First-principles data

## Zr$_2$VCo$_2$Cu in C2/m
r2SCAN results
mean distance from Co to its 12 nearest neighbours: 2.701 Å
mean distance from Cu to its 12 nearest neighbours: 2.710 Å

## Hf$_3$Se in Cmcm, (010)-oriented surface, 10.2-Å-thick slab
HSE06 results
density of states within about 0.2 eV of the Fermi level: 0.684 states/eV per atom